ZrCu₄Zn in F4̄3m, #216 by DFT (r2SCAN) → C11 212 GPa, C12 117 GPa, C44 80.3 GPa
Fe₂Ni₅Ir₂ in C2/m, #12 by DFT (r2SCAN) → iron 3d occupation number per atom 6.6, DOS-weighted average of E − E_F over occupied Fe 3d states -3.47 eV, nickel 3d occupation number per atom 8.8, DOS-weighted average of E − E_F over occupied Ni 3d states -2.32 eV, iridium 5d occupation number per atom 8.0, DOS-weighted average of E − E_F over occupied Ir 5d states -3.65 eV
Y₂CoGeO₆ in P2₁/c, #14 by r2SCAN+U → hole effective mass along b 3.2 m_0, hole mass 5° off the ab-plane normal 3.2 m_0, hole effective mass m_h* at 5° from [100] 4.8 m_0
Sc₆FeGa₂ in P6̄2m, #189 by DFT (r2SCAN) → mean-field ordering temperature 711 K, θ_CW 711 K, magnon bandwidth 269 meV
Cd3PI2Cl in Pm by r2SCAN+rVV10 → Cd–P nearest-neighbor distance 2.46 Å, Cd–Cl nearest-neighbor distance 2.68 Å, Cd–I nearest-neighbor distance 2.80 Å
CaGeTe₂ in R3̄m, #166 by r2SCAN+rVV10 shifted to the HSE06 gap → calculated onset–gap separation (E_onset − E_gap) 0.01 eV, direct optical absorption onset E_onset at 10 μm⁻¹ 2.27 eV, direct-transition absorption coefficient α(589 nm) 1.3 per μm, ideal solar cell efficiency η (thickness L = 0.5 μm, direct absorption) 20.6 %
GaVO₂ in C2/m, #12 by r2SCAN+U → V NQCC (absolute value) 7.94 MHz, highest pure quadrupole resonance frequency of vanadium 1.54 MHz, electric field gradient (EFG) V_zz at oxygen nuclei 4.87 ×10²¹ V/m², O-site field-gradient asymmetry parameter 0.18, O NQCC (absolute value) 3.02 MHz, highest pure quadrupole resonance frequency of oxygen 0.900 MHz
Ba₂VH₆ in Fm3̄m, #225 by DFT (r2SCAN) → V–H nearest-neighbor distance 1.84 Å, Ba–H nearest-neighbor distance 2.87 Å
LiRaRhF₆ in P312, #149 by DFT (r2SCAN) → average atomic basin volume of lithium from Bader analysis 3.1 Å3, average atomic basin volume of radium from Bader analysis 30.3 Å3, average atomic basin volume of rhodium from Bader analysis 12.1 Å3, average atomic basin volume of fluorine from Bader analysis 15.7 Å3
Eu₂Mo₃O₁₀(SeO₃)₂·H₂O in P2₁/m, #11 by DFT (r2SCAN) → N(E_F) 0.15 per eV per atom
Li₃CuNi₂O₆ in C2/m, #12 by hybrid DFT (HSE06) → calculated minimum direct energy gap 2.35 eV
Li₂La₂Sb₂S in I4/mmm, #139 by r2SCAN+rVV10 → Li–S nearest-neighbor distance 2.33 Å, La–S nearest-neighbor distance 2.85 Å, La–Sb nearest-neighbor distance 3.30 Å
VWMo in Cm by DFT (r2SCAN) → volume-normalised absorption cross-section of a small spherical particle in water over 400–700 nm 10 μm²/μm³, volume-normalised absorption cross-section of a small spherical particle in water over 700–1350 nm 3.9 μm²/μm³
La5AsSe4 in I4/mmm by r2SCAN+rVV10 → N(E_F) 0.53 per eV per atom
RbAuPaTe₃ in Cmcm, #63 by r2SCAN+rVV10 → mean atomic volume 34 Å³/atom
Ta₂NiS₅ in Cmcm, #63 by r2SCAN+rVV10 → average Bader charge of Ni 0.23 e, average Bader charge of Ta 2.07 e, average Bader charge of S -0.87 e
C₈H₂Cl₂N₂O₂ in Pnma, #62 by hybrid DFT (HSE06) → calculated minimum direct energy gap 2.84 eV, calculated E_gap with SO coupling 2.84 eV
LaTaNbRu2 in I-4m2 by DFT (r2SCAN) → niobium 4d occupation number per atom 4.1, DOS-weighted average of E − E_F over occupied Nb 4d states -2.37 eV, ruthenium 4d occupation number per atom 7.3, DOS-weighted average of E − E_F over occupied Ru 4d states -2.63 eV
Ag₃TeSe₃Cl in R3m, #160 by r2SCAN+rVV10 shifted to the HSE06 gap → calculated onset–gap separation (E_onset − E_gap) 0.35 eV, direct optical absorption onset E_onset at 10 μm⁻¹ 2.33 eV, direct-transition absorption coefficient α(589 nm) 0.013 per μm, ideal solar cell efficiency η (thickness L = 0.5 μm, direct absorption) 15.2 %
LaAgAs in P6₃/mmc, #194 by DFT (r2SCAN) → interband part of Im ε(ω) at a photon energy of 0.5 eV 8.0, interband part of Im ε(ω) at a photon energy of 0.75 eV 4.3, interband part of Im ε(ω) at a photon energy of 1 eV 8.2, interband part of Im ε(ω) at a photon energy of 1.25 eV 11, interband part of Im ε(ω) at a photon energy of 1.5 eV 16, interband part of Im ε(ω) at a photon energy of 2 eV 11
ScHBr₂ in P6₃/mmc, #194 by r2SCAN+rVV10 → valence-band hole effective mass within the ab plane 1.6 m_0, c-axis hole effective mass 0.69 m_0
Rb₆H₅I in C2/m, #12 by r2SCAN + spin-orbit coupling → r2SCAN gap with SOC 3.89 eV
Sr₂CdZrS₅ in Cmc2₁, #36 by r2SCAN shifted to the HSE06 gap → long-wavelength refractive index 2.46, ion-clamped dielectric constant 6.03, optical constant n at 589 nm 2.70, zero-frequency electronic birefringence Δn(0) 0.109, birefringence value (Δn) at λ = 589 nm 0.248, direct optical absorption onset E_onset at 1 μm⁻¹ 2.28 eV
Sr₂Pd₃AlGe₄ in P4̄m2, #115 by DFT (r2SCAN) → N(E_F) 0.41 per eV per atom